Simulation summary

* Al2O6SrZr [Imm2, no. 44], biaxially strained by +0.8% in the (001) plane: PBE total energy per atom referenced to zero strain 1.076 meV atom⁻¹, mean biaxial stress (tension positive) 2.305 GPa
* GeHfO8Zr2 [Amm2, no. 38], under 3 GPa: r2SCAN first-shell Zr bond distance (max.) 2.054 Å, ΔV/V -1.687 %
* Li2NbS6Ta [R3, no. 146], (0001) plane strained biaxially by +2%, remaining dimensions unchanged: PBE total energy per atom referenced to zero strain 5.358 meV atom⁻¹, mean biaxial stress (tension positive) 2.099 GPa
* thallous bromide, two-dimensional (2D) nanosheet, in-plane εxx = εyy = +3.2%: r2SCAN computed Eg^dir 3.534 eV
* Ge3Ru6Si3Ti [P3m1, no. 156]: PBE D(E) averaged from about 0.4 eV below to about 0.4 eV above EF 0.860 states/eV per atom, spin polarization near the Fermi level -4.24 %, maximum local spin moment 0.609 Bohr magnetons
* CeNi4Pb [Cmmm, no. 65]: MACE-MPA-0 (machine-learned potential) incompressibility 106 GPa
* NbS8W3 [Pmm2, no. 25]: GFN1-xTB (tight binding) average volume per atom 17 A^3/atom
* Hf3N8Si3 [P-6, no. 174]: r2SCAN mean electronic dielectric constant ε∞ 5.125, directionally averaged long-wavelength refractive index 2.264, linear birefringence (e-ray index minus o-ray index) 0.057
* WMoO4 [P-6m2], +1% biaxial strain in the (0001) plane: PBE+D3(BJ) total energy per atom referenced to zero strain 4.529 meV atom⁻¹, mean biaxial stress (tension positive) 6.481 GPa
* Cs2AgSbI6 [P4/mmm], +2.4% biaxial strain in the (100) plane: SevenNet-l3i5 (machine-learned potential) total energy per atom referenced to zero strain 5.171 meV atom⁻¹, mean biaxial stress (tension positive) 0.714 GPa
* Mn2AlB2 MAB phase [Cmmm]: r2SCAN+rVV10 total magnetic moment per atom 0.2 μ_B/atom
* Al2BiLaO6 [P42/mcm, no. 132]: HSE06@PBE computed Eg 4.5 eV
* HIKLi [P4mm, no. 99], biaxially strained by -1.5% in the (100) plane: HSE06@PBE computed Eg^dir 4.749 eV
* MoTe4W [P-6m2, no. 187], under 4 GPa: r2SCAN computed Eg^dir 1.022 eV
* Ge2O8SiZr [Cmm2, no. 35]: HSE03 computed Eg 3.9 eV
* CaFeNbO6Sr [F-43m, no. 216], under 10 GPa: PBE (remark: doubtful) D(E) averaged from about 0.2 eV below to about 0.2 eV above EF 0.370 states/eV per atom, spin polarization near the Fermi level -100 %, maximum local spin moment 0.916 Bohr magnetons